DFT results

1T-SnS2, +1.2% [1-100]/[11-20] shear strain; LDA (remark: doubtful); effective mass of electrons 0.42 m0
UO2H2 (space group R-3m); LDA; cell volume per atom 14.1 Å³/atom
rhombohedral Sc2FeCo3 (space group R-3m, rhombohedral); PBEsol+SOC; net spin moment 0.74 Bohr magnetons per atom
hexagonal PuFe3B2 (space group P6/mmm, hexagonal); MS-PBEl (remark: doubtful); density of states within about 0.2 eV of the Fermi energy 1.266 states/eV per atom; spin polarisation near the Fermi level 71.92 %; highest spin moment of any atom 4.635 μB